Simulation summary

| crystal | space group | method | V/N [Å3/atom] |
|---|---|---|---|
| BiPtO4 | Pbcn | r2SCAN+rVV10 | 13 |